Computed values

| Compound | Case | Functional | ΔE relative to the rutile structure [meV atom⁻¹] |
|---|---|---|---|
| alpha-PbO2-type MgH2 | Pca2₁ before geometry optimization | RPA@r2SCAN | 0.23 |